Computed values

Compound	System	Theory	Remark	Initial-state O 1s binding-energy shift (relative to its element's mean in the defect-free film) [eV]	Initial-state O 1s binding-energy shift (relative to the same atom without the defect) [eV]
amorphous InGaZnO4	O atom (bonded to 1 In, 2 Ga and 1 Zn; 3.07 Å from the defect) at an O vacancy holding one H (charge +1; as H on metal; the missing O was bonded to 1 In, 2 Ga and 1 Zn; nearest metals Zn at 2.0 Å, Ga at 2.2 Å, In at 2.3 Å, Zn at 3.3 Å and Ga at 3.4 Å)	r²SCAN	not checked against measurements; a learned potential made the glass; includes a lasting rearrangement of the glass; without the cell's charged background, about 0.2 eV higher per unit of positive charge; with the core hole its sign may differ	-0.03	0.23
amorphous In-Zn oxide (In:Zn = 1:5)	O atom (neighbours Zn at 2.01 Å (which has 4 O), Zn at 2.02 Å (4 O), In at 2.07 Å (4 O), Zn at 2.13 Å (5 O); 2.55 Å from the defect) at an O vacancy (charge 0; the missing O was bonded to 3 In and 2 Zn; nearest metals In at 1.5 Å, Zn at 2.2 Å, Zn at 2.3 Å, In at 2.6 Å and In at 2.6 Å)	r²SCAN	not checked against measurements; a learned potential made the glass; with the core hole its sign may differ	0.50	0.78
In-Ga-Zn oxide (amorphous, 1:1:4 metal atomic ratio)	O atom (bonded to 1 In and 3 Zn; 2.84 Å from the defect) at an O vacancy (charge +2; the missing O was bonded to 2 In and 2 Zn; nearest metals Zn at 2.4 Å, In at 2.4 Å, In at 2.4 Å, Zn at 2.9 Å and Zn at 3.4 Å)	r²SCAN	not checked against measurements; a learned potential made the glass; without the cell's charged background, about 0.2 eV higher per unit of positive charge; with the core hole its sign may differ	0.46	0.48
amorphous In-Ga-Zn oxide (In:Ga:Zn = 1:1:2)	O atom (of a hydroxyl; neighbours Zn at 2.03 Å (which has 4 O), Zn at 2.07 Å (4 O), In at 2.27 Å (6 O); H at 0.988 Å; 0.99 Å from the defect) at interstitial H (charge +1; as a hydroxyl; nearest metals Zn at 2.2 Å, Zn at 2.5 Å, Zn at 2.5 Å, In at 2.7 Å and Zn at 3.1 Å)	r²SCAN	not checked against measurements; a learned potential made the glass; without the cell's charged background, about 0.2 eV higher per unit of positive charge; with the core hole its sign may differ	1.07	1.74
In-Ga-Zn oxide (amorphous, 2:1:1 metal atomic ratio)	O atom (bonded to 2 In and 1 Ga; 3.34 Å from the defect) at an O vacancy (charge 0; the missing O was bonded to 2 In and 1 Ga; nearest metals In at 1.6 Å, In at 1.8 Å, In at 2.7 Å, Ga at 2.8 Å and Ga at 3.4 Å)	r²SCAN	not checked against measurements; a learned potential made the glass; with the core hole its sign may differ	0.01	0.28
amorphous form of Ga2O3	O atom (neighbours Ga at 1.80 Å (which has 4 O), Ga at 1.87 Å (4 O), Ga at 1.93 Å (4 O); 2.11 Å from the defect) at an O vacancy holding one H (charge -1; as H on metal; the missing O was bonded to 3 Ga; nearest metals Ga at 1.6 Å, Ga at 1.9 Å, Ga at 2.4 Å, Ga at 3.2 Å and Ga at 3.5 Å)	r²SCAN	not checked against measurements; a learned potential made the glass; metals trap two of the electrons, and in HSE06 such forms are almost never as stable as charge +1; without the cell's charged background, about 0.2 eV higher per unit of positive charge; with the core hole its sign may differ	0.08	0.71
amorphous In-Ga-Zn oxide (In:Ga:Zn = 3:2:1)	O atom (bonded to 2 In, 1 Ga and 1 Zn; 2.84 Å from the defect) at an O vacancy (charge +2; the missing O was bonded to 2 In and 1 Zn; nearest metals In at 2.3 Å, In at 2.6 Å, Zn at 2.8 Å, Ga at 2.9 Å and Ga at 3.4 Å)	r²SCAN	not checked against measurements; a learned potential made the glass; without the cell's charged background, about 0.2 eV higher per unit of positive charge; with the core hole its sign may differ	1.12	0.15